Simulation summary

Formula & Method & Remark & Result \\
\hline
TlBr(110) [Pm-3m] on top of CuGaSe2(110) [I-42d] & r2SCAN+rVV10 & - & W_sep 0.447 J/m2; shortest film–substrate distance 2.54 Å; interfacial dipole -0.847 eV \\
P63/mmc CuAlO2(10-10) on I41/a BaWO4(001) & r2SCAN+rVV10 & - & W_sep 0.538 J/m2; shortest film–substrate distance 2.02 Å; interfacial dipole 1.30 eV \\
BaCu2Se2(001) [Pnma] on top of RbErO2(10-14) [R-3m] & r2SCAN+rVV10 & - & W_sep 1.03 J/m2; shortest film–substrate distance 1.89 Å; interfacial dipole 2.53 eV \\
Fm-3m Al(100) on Cmcm NaAlF4(010) & r2SCAN+rVV10 & this method failed a lab check: work of separation & W_sep 0.223 J/m2 \\
Immm Sr2PdO3(101) on P63/mmc WSe2(0001) & r2SCAN+rVV10 & - & W_sep 0.475 J/m2; shortest film–substrate distance 3.07 Å; interfacial dipole -1.69 eV \\
P-3m1 Ag2BaS2(0001) on Fm-3m PbSe(111) & r2SCAN+rVV10 & - & W_sep 0.802 J/m2; shortest film–substrate distance 2.63 Å; interfacial dipole 0.330 eV \\
LaS(100) [Fm-3m] on top of PdCu3(100) [Pm-3m] & r2SCAN+rVV10 & - & W_sep 2.17 J/m2; shortest film–substrate distance 2.57 Å; contact potential across the interface -2.86 eV \\
Pm-3n V3Sb(100) on Pm-3m Ni3Ge(110), fit 3 & r2SCAN+rVV10 & - & W_sep 4.78 J/m2; shortest film–substrate distance 2.31 Å; contact potential across the interface -0.821 eV \\
BN(0001) [P63/mmc] on top of Ba2ZrS4(101) [I4/mmm] & r2SCAN+rVV10 & - & W_sep 0.321 J/m2; shortest film–substrate distance 3.07 Å; interfacial dipole -0.240 eV \\
Fm-3m TiC(100) on P63/mmc Ta2GaC(0001) & r2SCAN+rVV10 & - & W_sep 4.41 J/m2; shortest film–substrate distance 2.21 Å; contact potential across the interface -0.447 eV \\
I-42d AgGaS2(101) on P4mm BaTiO3(100) & r2SCAN+rVV10 & - & W_sep 0.916 J/m2; shortest film–substrate distance 1.87 Å; interfacial dipole 1.48 eV \\
CdS(110) [F-43m] on top of PbBi2S4(001) [Pnma] & r2SCAN+rVV10 & - & W_sep 0.554 J/m2; shortest film–substrate distance 2.52 Å; interfacial dipole 0.255 eV \\
Ti(0001) [P63/mmc] on top of Ga2O3(0001) [R-3c] & r2SCAN+rVV10 & this method failed a lab check: work of separation & W_sep 2.86 J/m2 \\
Al4C3(0001) [R-3m] on top of GeSb2Te4(0001) [R-3m] & r2SCAN+rVV10 & - & W_sep 0.390 J/m2; shortest film–substrate distance 3.18 Å; interfacial dipole -0.673 eV \\
BL WS2 (SG #160) & r2SCAN+rVV10 & this method failed a lab check: work of separation & work of separation W_sep 0.339 J/m2 \\
BaSe(100) [Fm-3m] on top of Ca2Si(100) [Pnma] & r2SCAN+rVV10 & - & W_sep 0.982 J/m2; shortest film–substrate distance 2.79 Å; interfacial dipole -0.0289 eV \\
Cu(111) [Fm-3m] on top of As2O5(101) [P212121] & r2SCAN+rVV10 & this method failed a lab check: work of separation & W_sep 1.41 J/m2 \\
BaPd(010) [Cmcm] on top of CuPN2(101) [I-42d] & r2SCAN+rVV10 & this method failed a lab check: work of separation & W_sep 2.30 J/m2 \\
InN(11-20) [P63mc] on top of ZnSe(110) [F-43m] & r2SCAN+rVV10 & - & W_sep 0.771 J/m2; shortest film–substrate distance 1.91 Å; interfacial dipole -0.594 eV \\
SrZn2P2(10-11) [P-3m1] on top of AgAlS2(110) [I-42d] & r2SCAN+rVV10 & - & W_sep 0.598 J/m2; shortest film–substrate distance 2.33 Å; interfacial dipole -1.23 eV \\
AlAs(111)B [F-43m] on top of Bi2Se3(0001) [R-3m], fit 2 & r2SCAN+rVV10 & - & W_sep 0.317 J/m2; shortest film–substrate distance 2.54 Å; interfacial dipole 0.373 eV \\
KBr(100) [Fm-3m] on top of SnO2(100) [P42/mnm], fit 2 & r2SCAN+rVV10 & - & W_sep 0.493 J/m2; shortest film–substrate distance 2.54 Å; interfacial dipole -2.39 eV \\
VFeSb(110) [F-43m] on top of ZrO2(110) [Pca21] & r2SCAN+rVV10 & - & W_sep 1.71 J/m2; shortest film–substrate distance 1.73 Å; interfacial dipole 1.34 eV \\
interface between AgMg(110) and Al-terminated Ti2AlC(0001) (211 MAX type) & r2SCAN+rVV10 & - & W_sep 2.00 J/m2; work of adhesion (lesser of the work of separation and twice the metal surface energy) 2.00 J/m2; wetting angle θ 33.3 degrees; interfacial separation 2.29 Å \\
Pt(100) [Fm-3m] on top of CsHgF3(100) [Pm-3m] & r2SCAN+rVV10 & this method failed a lab check: work of separation & W_sep 1.46 J/m2 \\
SrSn(010) [Cmcm] on top of Li2CN2(101) [I4/mmm] & r2SCAN+rVV10 & this method failed a lab check: work of separation & W_sep 0.408 J/m2 \\
SrF2(110) [Fm-3m] on top of Sr3Sn2O7(100) [Cmcm] & r2SCAN+rVV10 & - & W_sep 0.725 J/m2; shortest film–substrate distance 2.45 Å; interfacial dipole 0.0149 eV \\
interface between Ti(0001) and Sr-terminated SrHfO3(010) (orthorhombic perovskite type) & r2SCAN+rVV10 & this method failed a lab check: a work of adhesion's change between two substrates & W_sep 1.82 J/m2; work of adhesion (lesser of the work of separation and twice the metal surface energy) 1.82 J/m2; wetting angle θ 104 degrees \\
P6/mmm YCo5(0001) on Fm-3m Mg2Si(111) & r2SCAN+rVV10 & this method failed a lab check: work of separation & W_sep 2.42 J/m2 \\
SrCO3(001) [Pnma] on top of Ge2ON2(100) [Cmc21] & r2SCAN+rVV10 & - & W_sep 0.619 J/m2; shortest film–substrate distance 2.41 Å; interfacial dipole -2.59 eV \\
Cu(111) [Fm-3m] on top of Si(111) [Fd-3m] & r2SCAN+rVV10 & this method failed a lab check: work of separation & W_sep 3.01 J/m2 \\
Pm-3m MgAu(100) on Fm-3m HfB12(100) & r2SCAN+rVV10 & - & W_sep 2.34 J/m2; shortest film–substrate distance 2.18 Å; contact potential across the interface -1.29 eV \\